Calculated properties

compound, system, theory, remark, result
oxygen vacancy near the a-Al2O3/a-In3GaZn2O8 interface, "5.4 Å into the amorphous In3GaZn2O8 from interface 1, at a site bonded to 3 In + 1 Zn", HSE06, one site in one model; one charge is only metastable; the glass itself may hold the carrier; not converged with the cell's size; a charge may be bound only by the small cell; this method missed its lab check, +1/0 CTL referenced to the VBM of amorphous In3GaZn2O8 2.33 eV; (+1/0) charge transition level below the CBM of amorphous In3GaZn2O8 -0.07 eV; +1/0 CTL referenced to the VBM of amorphous Al2O3 2.20 eV; (+1/0) charge transition level below the CBM of amorphous Al2O3 3.24 eV
reaction Al(CH3)2(Cp)* → Al(CH3)(Cp)* + CH3* on Al/Rh-terminated RhAl(110), -, harmonic transition-state theory on optB88-vdW//rev-vdW-DF2, the same calculation in rev-vdW-DF2 missed its lab check on barriers, "log10(k_1/s⁻¹), forward step, T = 200 °C 11.2; log10(k_1/s⁻¹), forward step, T = 300 °C 11.5; log10(k_1/s⁻¹), forward step, T = 400 °C 11.7; base-10 logarithm of the per-site reverse rate constant in s⁻¹ at 300 °C and unit coverages 9.6; log10 of the reactive uptake coefficient per gas-surface collision at T = 300 °C 0.0"